Computed values

| crystal | symmetry | system | functional | remark | ΔE relative to the P6̄m2 ordered structure (40% unlike pairs) [meV atom⁻¹] |
|---|---|---|---|---|---|
| HfTaNb₂N₄ | No. 156 | P3m1 chemical order, 20% hetero-pairs | PBEsol | doubtful: it includes the strain energy of another functional's geometry | -4.840 |
| ordered ScTa₀.₅Nb₀.₅N₂ | No. 156 | P3m1 chemical order, 20% hetero-pairs | PET-OMAD-S (machine-learned potential) | - | 165.6 |